Simulation summary

Formula	Space group	System	Theory	Remark	E_surf [J/m2]
Ta₄IrCo(101)	P4/mcc	t_film = 9.8 Å	DFT (PBEsol)	-	2.9
Nb₂O₂F₃(001)	C2/c	t_film = 8.1 Å	r2SCAN+rVV10	-	1.3
SrS3	Aea2	(100) surface, 10.1 Å film	DFT (PBEsol)	-	0.3
PdAu₂(101̄1)	R3̄m	t_film = 8.6 Å	PET-OMat-S (machine-learned potential)	-	1.1
Hf₂FeIn(110)	P4/mmm	t_film = 8.6 Å	r2SCAN meta-GGA	-	1.5
Ba₃Zn₄Ge₂(010)	C2/m	t_film = 6.6 Å	r2SCAN+SOC	doubtful: it includes the strain energy of another functional's geometry	0.7
GaAl₃P₂As₂(112̄0)	P3m1	t_film = 3.9 Å	HSE06 hybrid DFT	-	0.6
BaGaAl(112̄0)	P6̄m2	t_film = 8.9 Å	vdW-DF-C09	doubtful: it includes the strain energy of another functional's geometry	1.0